LaAu2Ga3 (space group P6/mmm) by r²SCAN => cell volume per atom 19.8 A^3/atom
PtSnO4 (space group P2/m) by r²SCAN => C44 104 GPa, C55 213 GPa, C66 94.9 GPa, C15 33.0 GPa, C25 -4.0 GPa, C35 30.9 GPa
Li2AlO(BO3) (space group P2_1/c) by r²SCAN => CBM effective mass 0.58 m_0
C13H13NO2S (space group P2_1) by r2SCAN+rVV10 => CBM effective mass 5.70 m_0